We ran MACE-MPA-0 (machine-learned potential) on ScZr₇ (Immm, no. 71) and found that its lowest optical phonon at the zone centre (negative if imaginary) is 57.91 cm⁻¹.